Computed values

compound; symmetry; case; functional; lattice parameter a [Å]; b [Å]; unit-cell edge length c [Å]; D_calc [g/cm3]; average nearest-neighbour interatomic distance [Å]; minimum first-shell coordination distance d_min of Al [Å]
La3Al3N2O6; Cm; -1.2% uniaxial strain along [001]; PBEsol; 12.13; 5.859; 7.071; 4.972; 1.912; 1.688